Q: What does r2SCAN+rVV10//rev-vdW-DF2 give for Mo((CH3)3CN)2(CH3)Cl adsorbed on Mo(110) (remark: the same calculation in rev-vdW-DF2 missed its lab check; a ligand is bound by another atom than usual)?
A: The formation energy relative to Mo(s), CH4(g), NH3(g), HCl(g) and H2(g) is 2.14 eV.

Q: What does DFT-HSE06 give for F on O's site in amorphous InGaZnO4 (cooled at 270 K/ps) (mean over sites, Fermi level at the conduction band minimum, against ½F2 and ½O2) (remark: a learned potential made the glass; not checked against measurements)?
A: The charged-state formation energy (q = +1) is -0.73 eV.

Q: What does RPBE//rev-vdW-DF2 give for NH2N adsorbed on Ru(0001) (remark: the same calculation in rev-vdW-DF2 missed its lab check)?
A: The formation energy relative to NH3(g) and H2(g) is 1.43 eV.